DFT results

When Zr2Ta2C2PN in P4/mmm (1 + 1 superlattice) is calculated with DFT (PBEsol), the volume per atom is 12.8 Å3/atom.

When molybdenum tetraboride in Immm is calculated with DFT (PBEsol), the volume per atom is 8.4 Å3/atom.

We ran PBE+D3(BJ) on a 2D form of zirconium nitride bromide and found that its computed smallest valence-to-conduction band gap at the same k-point is 2.045 eV.

When Mn6InGaC2 in R-3m (2/2 superlattice) is calculated with DFT (PBEsol), the density ρ is 8.066 g/cm^3, the average nearest-neighbor distance is 2.055 angstrom, the unit cell dimension a is 5.397 angstrom, the cell length c is 26.36 angstrom, the average distance d_avg from In to the 12 nearest atoms is 2.725 angstrom and the average distance d_avg from Ga to the 12 nearest atoms is 2.667 angstrom.

When a 2D form of vanadium disulfide is calculated with PBE+D3(BJ), the unit cell dimension a is 3.141 angstrom, the average nearest-neighbor distance is 2.339 angstrom and the z_max − z_min of the atomic positions is 2.955 angstrom.

When Cd3SSe2 in Imm2 is calculated with GLLB-SC, the m_e* is 0.12 m_0.

When PdPtCd4Zn2 in Pmm2 (1/1 superlattice) is calculated with DFT (PBEsol) (remark: doubtful: it includes the strain energy of another functional's geometry), the enthalpy of formation is -0.19 eV atom⁻¹.

We ran DFT (PBE) on DyLuPt2Bi2 in P-4m2 (1/1 superlattice) and found that its mean density of states in a window of roughly ±0.4 eV centred on E_F is 0.981 states/eV per atom, its spin polarisation of the electronic states near the Fermi level is -81.18 % and its largest on-site spin moment is 4.625 μ_B.

We ran HSE03 on As2FeGaO6 in R3m (remark: not the ground state) and found that its magnetic moment per atom is 0.50 μB/atom.

We ran PET-OMat-S (machine-learned potential) on AgYTe2 in I-42d and found that its Voigt–Reuss–Hill shear modulus is 4.45 GPa, its Young's modulus (Voigt–Reuss–Hill average) is 12.79 GPa, its elastic tensor component C11 is 36.54 GPa, its elastic tensor component C12 is 30.04 GPa, its elastic tensor component C13 is 32.55 GPa and its elastic tensor component C33 is 41.94 GPa.

We ran HSEsol on a 2D form of tungsten disulfide (parallel-stacked bilayer, S on top of W) (remark: doubtful) and found that its EA is 3.79 eV.

When HfTiGe2 in Amm2 is calculated with PET-MAD-S 1.6 (machine-learned potential), the volume per atom is 17.1 Å3/atom.

When a 2D form of molybdenum diselenide (double layer, 180° relative rotation, Se facing a hollow of the other layer) is calculated with r2SCAN+rVV10, the computed smallest valence-to-conduction band gap at the same k-point is 1.633 eV.

When BaPtAl in P-6m2 is calculated with DFT (PBE), the volume per atom is 27.6 Å3/atom.

We ran DFT (PBE) on In3AlAs2P2 in Pmm2 (2/2 superlattice) and found that its volume per atom is 26.4 Å3/atom.

We ran PBE+D3(BJ) on a 2D form of MoSeTe (parallel-stacked bilayer, Te on top of Mo) and found that its unit cell dimension a is 3.393 angstrom, its average nearest-neighbor distance is 2.599 angstrom, its z_max − z_min of the atomic positions is 10.13 angstrom and its centre-to-centre interlayer spacing is 6.638 angstrom.

When InGaAl2N4 in I-4 (1/1 superlattice) is calculated with r2SCAN meta-GGA, the computed electronic band gap is 2.41 eV.

When a 2D form of tungsten ditelluride (parallel-stacked bilayer, Te on top of W) is calculated with rev-vdW-DF2, the unit cell dimension a is 3.539 angstrom, the average nearest-neighbor distance is 2.733 angstrom, the z_max − z_min of the atomic positions is 10.80 angstrom and the centre-to-centre interlayer spacing is 7.167 angstrom.

We ran DFT (PBE) on MnFeCo in I4mm and found that its mean density of states in a window of roughly ±0.4 eV centred on E_F is 1.019 states/eV per atom, its spin polarisation of the electronic states near the Fermi level is 32.24 % and its largest on-site spin moment is 2.528 μ_B.

When Sc2NbVSi4 in Pm (1/1 superlattice) is calculated with optB88-vdW, the volume per atom is 16.3 Å3/atom.

When PtSeTe in P3m1 is calculated with DFT (PBEsol), the computed electronic band gap is 0.00 eV.

We ran DFT-LDA on FePdNiPt in P4/mmm (2 + 2 superlattice) and found that its computed electronic band gap is 0.00 eV.

When orthorhombic palladium monogermanide is calculated with PET-OMat-S (machine-learned potential), the enthalpy of formation is -0.45 eV atom⁻¹.

We ran DFT (PBEsol) on ZB gallium arsenide and found that its empirical-model Hv is 6.353 GPa, its longitudinal sound speed in the polycrystalline material is 4.897 km s⁻¹, its transverse sound velocity v_t of the polycrystalline aggregate is 2.848 km s⁻¹ and its elastic-constant Debye temperature T_D is 330.1 K. Measurements on it find a Knoop hardness of 750 kgf/mm² (300 K), a longitudinal speed of sound of 5150 m/s, or 5.15 km/s, a transverse speed of sound of 3.35 km/s (single crystal, 300 K, piezoelectrically active shear mode) and a Debye temperature of 355 K (zincblende).